DFT results

Calculations on Hf2Pd3 (Cmcm) with DFT-r2SCAN yield a Hf 5d PDOS per atom integrated over occupied states of 2.8, a mean energy of the filled hafnium 5d states measured from the Fermi level of -2.85 eV, a Pd 4d PDOS per atom integrated over occupied states of 9.2 and a mean energy of the filled palladium 4d states measured from the Fermi level of -3.75 eV.
With DFT-r2SCAN, we obtain for Ti2CrMnIr2Al2 (P-4m2) a shortest Ti–Ir distance of 2.57 Å, a shortest Ti–Mn distance of 2.57 Å, a shortest Ir–Al distance of 2.59 Å, a shortest Mn–Al distance of 2.59 Å and a shortest Cr–Al distance of 2.65 Å.
Calculations on CdAu₂I₄ (I4̄) with r2SCAN+rVV10 yield a V/N of 35 Å³/atom.
Calculations on Sr₈Si₁₁ (Imm2) with DFT-r2SCAN yield a V/N of 26 Å³/atom.
Calculations on Na2Pb3PuSe6 (C2/m) with r2SCAN+rVV10 yield an average atomic basin volume of sodium from Bader analysis of 9.6 Å3, an average atomic basin volume of lead from Bader analysis of 25.5 Å3, an average atomic basin volume of plutonium from Bader analysis of 20.5 Å3 and an average atomic basin volume of selenium from Bader analysis of 35.1 Å3.
Calculations on SrAgScSe₃ (Pnma) with DFT-r2SCAN yield an average atomic basin volume of silver from Bader analysis of 19.1 Å3, an average atomic basin volume of strontium from Bader analysis of 19.4 Å3, an average atomic basin volume of scandium from Bader analysis of 11.0 Å3 and an average atomic basin volume of selenium from Bader analysis of 32.1 Å3.
Calculations on PdPtZn2 (P4/mmm) with DFT-r2SCAN yield a Pd 4d PDOS per atom integrated over occupied states of 9.5, a mean energy of the filled palladium 4d states measured from the Fermi level of -3.32 eV, a Pt 5d PDOS per atom integrated over occupied states of 9.4, a mean energy of the filled platinum 5d states measured from the Fermi level of -3.41 eV, a Zn 3d PDOS per atom integrated over occupied states of 10 and a mean energy of the filled zinc 3d states measured from the Fermi level of -7.49 eV.
With DFT-r2SCAN, we obtain for Ti4W2C3P3 (C2/c) an unscreened Drude plasma frequency ħω_p of 3.00 eV, a minimum unscreened ħω_p over polarizations of 2.72 eV, an energy of the lowest-lying plasmon of 22.13 eV, a solar energy absorption of an opaque layer of 46 %, a visible light transmission (VLT) through a 10 nm film of 23 % and a spectral width of the hyperbolic regime of 0.00 eV.
With DFT-r2SCAN, we obtain for La₂RuIr₃Si₄ (P4̄m2) a plasma frequency of 3.51 eV, a Fermi-surface rms average of vF of 5.18 ×10⁵ m/s, a figure of merit ρ0λ of 21.5 ×10⁻¹⁶ Ω m², an ωp,min of 3.02 eV, a Drude plasma energy (maximum over directions) of 4.33 eV and a product of resistivity and electron mean free path along the most favourable axis of 15.5 ×10⁻¹⁶ Ω m².
With DFT-r2SCAN, we obtain for Y₃ScS₄ (Cmmm) a B0 of 101 GPa.
With r2SCAN+rVV10, we obtain for antiperovskite Sr₃SnO a real part of the dielectric function at 633 nm of 8.7 and an ε2 at 633 nm of 7.9.
Calculations on K₃Ho₃US₈ (R3̄m) with r2SCAN+rVV10 shifted to the HSE06 gap (remark: 4f levels left out) yield a photon energy hν at the 1 per micron onset of direct absorption of 2.82 eV, a calculated offset of the absorption onset above the band gap of 0.03 eV, a photon energy hν at the 10 per micron onset of direct absorption of 4.66 eV, an absorption coefficient at 589 nm from direct transitions of 0.00 per μm and an ideal solar cell efficiency for a 0.5 μm thick absorber with direct absorption only of 4.4 %.